Crystal & Symmetry & Case & Theory & Result \\
\hline
YOsGe & Pnma, #62 & - & r²SCAN & density 10.41 g/cm³; energy above competing phases 82 meV/atom; cohesive energy 5.94 eV/atom; states at Fermi level 0.84 per eV per atom \\
SmBi$_9$ & P2/m, #10 & spin polarization neglected & r²SCAN+rVV10 & volume 34 Å³ per atom \\